Compound & Method & FM stabilisation energy in the random-phase approximation (RPA) [meV per magnetic atom] \\
\hline
o-LiMnO2 & the RPA on the spins' coupling (on r²SCAN+U's orbitals) & -90 \\